Formula	Space group	System	Method	Remark	Result
fluorite-type cobalt disilicide	Fm-3m	-2% [111] uniaxial strain	GFN1-xTB (tight binding)	-	lowest optical phonon at the zone centre (negative if imaginary) 312.8 cm⁻¹
Sc3In2Al3N8	C2/m	under +3.38% shear between [100] and [010]	PBEsol	doubtful: the differences between the cells may be largely numerical noise or rounding	mean electron effective mass 0.54 m_e